| Crystal | Case | Theory | Remark | ¹¹⁵In nuclear quadrupole coupling constant (C_Q) [MHz] |
|---|---|---|---|---|
| a-InGaZnO4 (low density, 4.75 g/cc) | In atom (bonded to 6 O at 2.15 to 2.32 Å), quenched sample no. 7, free of defects | LAK on r2SCAN geometries | such values missed their lab check, which had only other elements; a learned potential made the glass | -149 |